Formula; System; Method; Remark; Result
N on O's site in amorphous InGaZnO4 (cooled at 3 K/ps); mean over sites, Fermi level at the conduction band minimum, against ½N2 and ½O2; HISS; "a learned potential made the glass; not checked against measurements, and a related check on crystals missed; a single hole may be bound too weakly"; E^f (q = 0) 4.80 eV
CH3C(CH3)CH3 adsorbed on Hf/N-terminated HfN(100); -; rev-vdW-DF2; "this method missed its lab check; the program warned about an electronic state"; formation energy relative to CH4(g) and H2(g) 1.71 eV